Ni at the Rh/SiO₂ coincidence phase boundary, (111) plane of Rh against the O-terminated (0001) plane of α-quartz SiO₂ (most stable solute position, Γ = 1/0.81 atoms/nm², 13:4 interface supercell, twisted by 13.9°, SiO₂ lattice strained -1.5% and -1.5%) was studied in r²SCAN (remark: an idealized interface, with no sites tried inside the SiO2), where its closest Ni-Rh separation at the solute atom equals 2.42 Å and its net atomic charge of the Ni solute (Bader) equals 1.06 e.